Crystal	Symmetry	System	Theory	Remark	Energy of formation [eV]
MoSe<sub>8</sub>TiW<sub>2</sub>	Pmm2	neutral W<sub>i</sub>, 24-atom host supercell, chemical potentials taken from the elemental phases	r2SCAN	doubtful: it includes the strain energy of another functional's geometry	2.63
Pb2CdSSe2	Imm2	neutral Pb vacancy (site 1 of 2), 30-atom cell, from the pure elements	HSE06	doubtful: it includes the strain energy of another functional's geometry	2.39
Pt3AuZn2	P4/mmm	neutral O interstitial, 24-atom cell, from the pure elements	r2SCAN	-	2.07
cubic BiK<sub>3</sub>	-	neutral Cu<sub>i</sub>, 32-atom simulation cell, K-rich chemical potentials	PET-OMat-S (machine-learned potential)	-	1.22
Al7PAs6	R3m	neutral As vacancy (site 6 of 6), 42-atom cell, from the pure elements	LDA	doubtful: it includes the strain energy of another functional's geometry	4.24
ordered Sn<sub>0.125</sub>Ge<sub>0.125</sub>Si<sub>0.75</sub>	P3m1	neutral Ge<sub>Si</sub> (site 4 of 6), 32-atom host supercell, chemical potentials taken from the elemental phases	PET-OMat-S (machine-learned potential)	-	-0.02
AlGa<sub>4</sub>InSb<sub>6</sub>	Pm	neutral V<sub>Ga</sub> (site 3 of 4), 24-atom host supercell, chemical potentials taken from the elemental phases	vdW-DF	doubtful: it includes the strain energy of another functional's geometry	1.35
Al<sub>6</sub>CoRu<sub>5</sub>	P4/mmm	neutral V<sub>Al</sub> (14-fold site), 24-atom host supercell, chemical potentials taken from the elemental phases	PBEsol	-	4.57
LaPd<sub>6</sub>Zr	P4/mmm	neutral V<sub>Pd</sub> (next to 8 Pd and 4 Zr), 32-atom host supercell, chemical potentials taken from the elemental phases	r2SCAN	-	2.23
AlC<sub>3</sub>Hf<sub>2</sub>Ta	R3m	neutral V<sub>Al</sub>, 28-atom host supercell, chemical potentials taken from the elemental phases	r2SCAN	-	3.93
Cd<sub>3</sub>Pb<sub>3</sub>S<sub>5</sub>Se	P1	neutral S<sub>Pb</sub> (site 2 of 3), 24-atom host supercell, chemical potentials taken from the elemental phases	HSE06	doubtful: it includes the strain energy of another functional's geometry	1.90
BaCaLa	P4/nmm	neutral Ca<sub>La</sub>, 24-atom host supercell, chemical potentials taken from the elemental phases	PBEsol	-	0.17